Formula  Space group  System  Theory  Remark  ¹⁴N NQCC [MHz]  Voronoi spin population of the atom [electrons]
wurtzite AlN  P63mc  Zn on Al's site next to a vacancy of Al, charge 0, spin 1, about Cs symmetry, nucleus: N with 3 Al at 1.89 Å, with the most spin  r²SCAN on HSE06 geometries  the ground state is unsure; may be spin-contaminated  5.63  0.837